DFT results

When the etch step HF(g) → F (on 1 Ga) + H (on 1 As) (HF splitting its H-F bond, starting over Ga and As) on bare GaAs(110) (1.35 nm² cell) is calculated with RPBE//r²SCAN+rVV10 (remark: not checked against measurements), the reactant adsorption energy (negative if bound) is -0.22 eV, the product energy relative to the separated reactants is -0.31 eV and the energy of the same dissociation (from the separated reactants to its lowest product found, which may be bonded otherwise than in the equation) is -0.51 eV.

When a Zn atom (with a share of the trapped electrons; neighbours O at 1.92 and 1.97 Å; nearest metal Zn at 2.39 Å; 1.49 Å from the defect) at an O vacancy (charge 0; the missing O was bonded to 4 Zn; nearest metals Zn at 1.5 Å, Zn at 1.8 Å, Zn at 1.9 Å, Zn at 2.8 Å and Zn at 3.3 Å) in amorphous multicomponent oxide with In, Ga and Zn cations in a mole ratio of 1:1:4 is calculated with HSE06 ΔSCF on r²SCAN geometries (remark: not checked against measurements; a learned potential made the glass), the Zn 2p BE shift vs. mean Zn BE of the defect-free film is 0.65 eV.

We ran RPBE//rev-vdW-DF2 on CH2CNH on Ni/Si-terminated NiSi(111) (remark: the same calculation in rev-vdW-DF2 missed its lab check) and found that its energy of adsorption (negative = exothermic) is -1.75 eV and its formation energy taking CH4(g), NH3(g) and H2(g) as reference states is 2.67 eV.

We ran LAK on r²SCAN geometries on a Zn atom (bonded to 4 O; 3.24 Å from the defect) at interstitial H (charge -1; as H on metal; nearest metals Zn at 1.7 Å, Zn at 1.7 Å, Zn at 2.6 Å, In at 3.0 Å and Zn at 3.1 Å) in non-crystalline In-Zn oxide of metal composition In:Zn = 1:3 (remark: such values missed their lab check; a learned potential made the glass; usually not the lowest form at this charge; includes a lasting rearrangement of the glass) and found that its C_Q (e²qQ/h) of ⁶⁷Zn is 20.8 MHz.

We ran binary-encounter-Bethe (BEB) theory on Hartree-Fock orbitals with an ωB97M-V threshold on gaseous B(CH2SiMe3)Cl2 (name: dichloro(trimethylsilylmethyl)borane) (remark: not checked against measurements) and found that its ionization rate constant Kiz for Maxwellian electrons at Te = 2 eV is 3e-16 m³/s, its ionization rate constant Kiz for Maxwellian electrons at Te = 3 eV is 3.1e-15 m³/s, its ionization rate constant Kiz for Maxwellian electrons at Te = 5 eV is 2.4e-14 m³/s and its ionization rate constant Kiz for Maxwellian electrons at Te = 10 eV is 1.4e-13 m³/s.

We ran LAK on r²SCAN geometries on W-doped β-Ga2O3 (C2/m, 8.33% of Ga sites substituted, 3.2×10²¹ cm⁻³) (neutral dopant in a periodic supercell, site coordinated by 6 O, undoped r2SCAN lattice parameters, Cs site symmetry, without SOC) (remark: not checked against measurements) and found that its calculated mean in-gap impurity-band position ⟨EIB⟩ − E_VBM (majority spin) is 3.08 eV, its calculated lower edge of the spin-up (majority) impurity band in the bandgap relative to EV is 2.90 eV, its calculated upper limit of the majority-spin band of impurity gap states above the valence-band maximum (VBM) is 3.19 eV, its occupation of the spin-up (majority) impurity band in the bandgap is 100 %, its percentage tungsten character of the dopant-induced in-gap band in the majority spin channel is 81 % and its in-gap IB weight on the NN atoms of W (majority spin, ↑) is 10 %.

We ran LAK on r²SCAN geometries on an O atom (bonded to 2 In and 1 Zn; 3.66 Å from the defect) at an O vacancy (charge +2; the missing O was bonded to 1 Ga and 3 Zn; nearest metals Ga at 2.3 Å, Zn at 2.6 Å, Zn at 3.1 Å, Zn at 3.5 Å and Ga at 3.6 Å) in amorphous InGaZnO4 with a low mass density of 5.53 g cm⁻³ (remark: such values missed their lab check; a learned potential made the glass) and found that its electric quadrupole coupling constant C_Q of the O-17 nucleus is 2.85 MHz.

When gaseous GaMe2(NH2) (name: amidodimethylgallium) is calculated with binary-encounter-Bethe (BEB) theory on Hartree-Fock orbitals with an ωB97M-V threshold (remark: not checked against measurements), the total electron ionization (EI) cross-section maximum is 11.6 Å² and the electron energy at the peak of the ionisation cross section is 76 eV.

We ran r²SCAN-D4/SMD//B3LYP-D4 on the aqueous cleavage of the Si-Ge bond of Si(OSiH3)3-GeH3 (a cluster model of SiGe under its native oxide) by F⁻ (with 3 extra explicit water molecules and 1 M etchant, via an associative route) (remark: this method missed its lab check; rough, as its top isn't a saddle; ωB97M-V's barriers for Ge and SiGe are far above those from measured etch rates) and found that its Gibbs energy of activation at 25 °C taken as the largest increase from the reactants or any preceding minimum is 42.6 kJ/mol and its log10 k (Eyring, per bond, k in s⁻¹, 25 °C, 1 M etchant) is 5.3.

When the Ne–S pair (neutral atoms, isolated) (lowest state identified, spin-unrestricted SCF) is calculated with scalar-relativistic r²SCAN, the expectation value of the total spin-squared operator S² at r = 1.4 Å is 0.00, the expectation value of the total spin-squared operator S² at r = 1.5 Å is 0.00, the expectation value of the total spin-squared operator S² at r = 1.6 Å is 0.00, the expectation value of the total spin-squared operator S² at r = 1.8 Å is 2.01, the expectation value of the total spin-squared operator S² at r = 2 Å is 2.01 and the expectation value of the total spin-squared operator S² at r = 2.2 Å is 2.01.

We ran ωB97M-V//ωB97X-D3(BJ) on gaseous FeF(CO)4⁻ (anion of: tetracarbonylfluoroiron) and found that its GS spin multiplicity is 1.

We ran HSE06 on r²SCAN geometries on an In atom (bonded to 5 O; to 6 O without the defect; 2.51 Å from the defect) at an O vacancy (charge 0; the missing O was bonded to 3 In and 1 Zn; nearest metals Zn at 1.8 Å, In at 2.0 Å, In at 2.5 Å, In at 2.7 Å and Zn at 2.8 Å) in non-crystalline In-Zn oxide of metal composition In:Zn = 1:1 (remark: such values missed their lab check, which had only other elements; a learned potential made the glass; the sign means little, as η is near 1) and found that its ¹¹⁵In C_Q is -168 MHz.

We ran PBE0-D3(BJ)//ωB97X-D3(BJ) on the gas-phase dissociative ionization e⁻ + NbF2Cl3 → NbF2Cl2 + Cl⁺ + 2 e⁻ (remark: not checked against measurements) and found that its thermodynamic threshold (T = 0 K) is 16.18 eV.

When a surface Si atom (bonded to 3 Co and 3 Si, and to O of the adsorbate; 0.1 Å below the adsorbate-free surface's top heavy atom) beside intact adsorbed acetic acid on bare CoSi2(111), ending in a Si-Co-Si trilayer (coverage 0.91 per nm²) is calculated with PBEsol ΔSCF on r²SCAN+rVV10 geometries (remark: its lab check passed, but had no case like this; at best metastable, as a reacted form is lower), the binding energy of the Si 2p3/2 photoemission line (zero at the Fermi level, calibrated using one measured line) is 99.88 eV and the ΔEB(Si 2p3/2) relative to the substrate line is 0.30 eV.

When Rh(acac)3 on the hydroxylated α-Al2O3(0001) surface with 15.3 bridging OH per square nanometre (molecularly adsorbed at 0.73 per nm²) is calculated with r²SCAN+rVV10, the slab deformation energy is 0.09 eV, the adsorbate distortion energy is 0.22 eV, the interaction energy of the deformed adsorbate and surface is -1.19 eV and the nonlocal dispersion component of E_ads is -0.72 eV.

We ran r2SCAN on ZrO2 (polar orthorhombic Pca2₁) doped with Mg on 3.12% of the cation sublattice and charge-balanced by vacancies on 1.56% of O sites (biaxially strained (0%) (001) film, single Zr31MgO63 SQS, coherent polarization reversal, O-crossing path through Pbcm (cation planes traversed)) (remark: the same calculation in r2SCAN+rVV10 missed its lab check; real films switch at far lower fields) and found that its forward intrinsic coercive field (maximum-slope estimate from the switching path) is 14.6 MV/cm and its Ec,int from the path's maximum slope, backward direction is 14.5 MV/cm.

We ran r2SCAN on a Ga atom (bonded to 4 O; 2.64 Å from the defect) at an O vacancy (charge +2; the missing O was bonded to 1 In and 3 Ga; nearest metals Ga at 2.2 Å, In at 2.3 Å, Ga at 2.5 Å, Ga at 2.6 Å and Ga at 3.0 Å) in amorphous multicomponent oxide with In, Ga and Zn cations in a mole ratio of 1:3:2 (remark: not checked against measurements; a learned potential made the glass; without the cell's charged background, about 0.2 eV higher per unit of positive charge; with the core hole its sign may differ) and found that its ΔEB(Ga 1s, initial state) with respect to the pristine-film Ga average is 0.23 eV and its Ga 1s binding energy shift in the initial-state approximation, relative to the same atom without the defect is 0.29 eV.

When a Ga atom (in CH3Ga; bonded to C, and to 2 O of the surface) of the adsorbed product of the step O-H* + O-GaMe2* → (O)2GaMe* + CH4 (earlier: GaMe3 binds at O-H and loses Me as CH4) on amorphous SiO2 with 4.1 OH per nm² (coverage 0.69 per nm²) is calculated with PBEsol ΔSCF on r²SCAN+rVV10 geometries (remark: its lab check passed, but had no case like this; one small patch, and a learned potential made the glass; the surface is metastable, as it has a lower form; its calibration, in a metal, may not carry over; the product may have lower forms), the Ga 2p3/2 BE (vs. E_vac of the adsorbate-free surface, one-point calibration to experiment) is 1124.05 eV.

We ran r²SCAN+rVV10 on rescaled PBEsol geometries on atomic O_ads on the (111) face of nickel (Ni) [Fm-3m] (hcp-hollow O, 3-fold coordinated by terrace Ni in the middle of a terrace 12.0 Å across, non-reconstructed (557) slab with close-packed A-type edges (square microfacets), 7.3 Å of step per O atom) (remark: not checked against measurements; a single point with large forces left, so relaxing it would change the energy) and found that its energy relative to the most stable terrace site is 0.13 eV.

When substitutional Ru on the Si sublattice paired with a single Si vacancy in ruthenium monosilicide (RuSi) [Pm-3m] is calculated with r2SCAN (remark: not checked against measurements; uses lower magnetic states in which it wasn't relaxed), the activation volume for migration is 3.1 Å3, the Vineyard prefactor is 6.4 THz and the magnitude of the imaginary frequency at the saddle point is 2.9 THz.

When the niobium ruthenium boride Nb7Ru6B8 [P6/m] (r²SCAN geometry) is calculated with LAK + Boltzmann transport with a constant mean free path (remark: the same calculation in r2SCAN missed its lab check; so anisotropic that a polycrystal's value can lie far from the mean), the 295 K Hall concentration (unsigned, from the mean Hall coefficient) is 2.62 ×10²² cm⁻³ and the Hall mobility μH at 295 K per nanometer of mean free path is 1.00 cm² V⁻¹ s⁻¹.

We ran r²SCAN+rVV10 on one iron atom on an unsupported 1H-MoS2 monolayer with a pair of sulfur vacancies stacked directly above one another in the two faces (at its final position after adsorption) and found that its electrons lost by Fe according to Bader charge analysis is 0.44 e, its Hirshfeld moment on Fe is 3.02 Bohr magnetons, its M_tot is 2 Bohr magnetons and its shortest Fe–Mo interatomic distance is 2.47 Å.

We ran r2SCAN on the coherent twin boundary with (10-11) as the twin plane in hafnium metal (Hf) [P6_3/mmc] (remark: rough) and found that its dilatation normal to the fault plane is 0.09 Å.

We ran PBE0-D3(BJ) on the gas-phase reaction SiH3(OAc) → SiH3 + OAc and found that its shortest Si-O separation between the reactant's central atom and its leaving ligand is 1.694 Å, its longest Si-O bond length to the leaving ligand in the reactant is 2.761 Å, its cumulative Wiberg-Mayer bond order of the leaving ligand to the remaining fragment is 0.74, its relaxed force constant of the dissociating bond is 350 N/m, its q_Bader(LG), reactant (LG = leaving group) is -0.84 e and its electronic dissociation energy with fragments kept at their geometries in the reactant is 479 kJ/mol.